Simulation summary

Au3Ge5P6 (I-43m, No. 217), temperature: 900, bands: hse06, carriers: electrons, doping: 19; AMSET without the carriers' screening of phonons (r²SCAN's bands fitted to HSE06's, with spin-orbit coupling); Seebeck coefficient with 10¹⁹ electrons per cm³ at 900 K by AMSET: -370 μV/K; peak power factor with electrons at 900 K by AMSET: 91.8 μW/(cm K²); peak power factor with electrons at 900 K by AMSET along the best axis: 91.8 μW/(cm K²); ratio of the best axis's peak power factor with electrons at 900 K by AMSET to the worst axis's at that doping: 1.0; peak figure of merit with electrons at 900 K for an assumed lattice: 3.25
ScHf7Os8 (I4/mmm, No. 139); r2SCAN; formation energy: -0.76 eV/atom
LiAgHg2CdTe4 (P-42m); r²SCAN+rVV10; magnetic moment: 0.00 μB/atom
trirutile-type Al2TeO6; r2SCAN; density: 5.32 g/cm³; cohesive energy: 5.32 eV/atom
paramontroseite vanadium dioxide (Pnma, No. 62), temperature: 300; r²SCAN+U; share of the heat-carrying phonons' scattering that is by four-phonon collisions at 300 K by the Boltzmann equation in r2SCAN+U: 5.6 %; free path beyond which half of the heat is carried at 300 K by the Boltzmann equation in r2SCAN+U: 42.0 nm
MgAl3 (P3m1), (10-13) surface; r2SCAN; surface energy: 0.84 J/m2
Cu6Mn2S5 (Cc, No. 9), temperature: 300; Boltzmann equation in r²SCAN (remark: without scattering by spins); mean lattice thermal conductivity at 300 K by the Boltzmann equation in r2SCAN: 0.94 W/(m K); lattice thermal conductivity in its worst direction at 300 K by the Boltzmann equation in r2SCAN: 0.75 W/(m K); ratio of the best direction's lattice thermal conductivity to the worst's at 300 K by the Boltzmann equation in r2SCAN: 1.39
Sb2Te2S (R-3m, No. 166); r²SCAN+D4; density: 5.84 g/cm³; energy above competing phases: 3 meV/atom